DFT results

| Compound | Symmetry | System | Functional | Remark | Result | lab value |
|---|---|---|---|---|---|---|
| Na2TaNbTe4 | P-6m2 | (0001) surface | r2SCAN+rVV10 | may be polar | surface energy 0.65 J/m² | - |
| Al1 Ga2 V1 | I-4m2 | - | r2SCAN+rVV10 | - | bulk modulus 136 GPa | - |
| Ag2 Ba1 S4 Sn1 | I222 | - | r2SCAN+rVV10 | - | net magnetic moment 0.00 μB per atom | - |
| Co6AlGe | P4/mmm | - | r2SCAN | - | root-mean-square Fermi velocity 6.32 10⁵ m/s; plasma frequency along a 6.01 eV; plasma frequency along b 6.01 eV; plasma frequency along c 5.65 eV | - |
| C35 Si37 | P3m1 | - | r2SCANh | - | net magnetic moment 0.00 μB per atom | - |
| Cs3BiO | Cm | - | G0W0 with spin-orbit coupling | - | calculated band gap 1.41 eV | - |
| Ga4 In10 Se21 | P31c | - | r2SCAN+rVV10 | - | density 5.38 g/cm³; energy above competing phases 21 meV/atom | - |
| K1 Rh2 Sb2 | I4/mmm | - | r2SCAN+rVV10 | - | net magnetic moment 0.00 μB per atom | - |
| Er2 Ga3 Pt9 | C2/c | - | r2SCAN | - | density 16.50 g/cm³; energy above competing phases 9 meV/atom; states at Fermi level 0.35 per eV per atom | - |
| Sc4SbAs3 | Pmm2 | no spin | r2SCAN+rVV10 | - | density 4.97 g/cm³; cohesive energy 4.77 eV/atom; states at Fermi level 0.27 per eV per atom | - |
| CuAg3Zn2 | C2/m | (100) surface | r2SCAN | - | surface energy 1.12 J/m² | - |
| Cu1 Rb2 Se2 Te2 V1 | C2/c | - | PBEsol | - | bulk modulus 18 GPa | - |
| B1 Hg1 Li1 O3 | P3 | - | r2SCAN | - | net magnetic moment 0.00 μB per atom | - |
| Hf3 Hg2 N2 | R-3m | - | r2SCAN | - | shear modulus 63 GPa; Young's modulus 166 GPa | - |
| C1 Sc2(0001) surface | P-3m1 | - | PBEsol | - | work function 4.04 eV | - |
| As2 Mg2 Sr3 Te2 | R-3m | - | r2SCAN+rVV10 | - | net magnetic moment 0.00 μB per atom | - |
| BaNd2PdO5 | P4/mbm | (201) surface | r2SCAN+rVV10 | - | surface energy 1.65 J/m² | - |
| Be1 Fe1(101) surface | P4/mmm | - | r2SCAN | - | surface energy 2.56 J/m² | - |
| Al1 O4 V2 | Pmma | - | r2SCAN+U | - | formation energy -2.75 eV per atom | - |
| Co1 Ga2 | P4/mmm | - | r2SCAN+rVV10 | - | density 7.59 g/cm³; energy above competing phases -8 meV/atom; cohesive energy 3.89 eV/atom; states at Fermi level 0.52 per eV per atom | - |
| As1 Nb6 S6 Se1 | Pm | - | r2SCAN | - | density 5.87 g/cm³; energy above competing phases 68 meV/atom; cohesive energy 5.55 eV/atom; states at Fermi level 0.28 per eV per atom | - |
| Ag3 H8 I3 Si8 | P321 | - | r2SCAN | - | volume 23.4 Å³ per atom | - |
| Gd12Mg3Al10Si6O48 | P1 | - | HSE06 | - | calculated band gap 4.92 eV | - |
| Ag2 S1 | Cmcm | - | r2SCAN | - | density 6.73 g/cm³; energy above competing phases -46 meV/atom; cohesive energy 3.02 eV/atom | Ag2 S1 (P21/c): cohesive energy 3.03 eV per atom (heats of formation); Ag2 S1 (beta): density 7.32 g/cm³ (298 K) |